Computed values

HISS predicts that C on Si's site near the interface of SiO2 on 4H-SiC(1-100) (0.3 Å into the amorphous SiO2 from interface 1, at a site bonded to 1 C + 3 O) (remark: one site in one model; one charge is only metastable; the same calculation in HSE06 missed its lab check) has a thermodynamic charge-state transition energy (+2/+1) measured from the valence band top of 4H-SiC of -0.41 eV, a thermodynamic charge-state transition energy (+2/0) measured from the valence band top of 4H-SiC of -0.32 eV and a thermodynamic charge-state transition energy (+1/0) measured from the valence band top of 4H-SiC of -0.24 eV.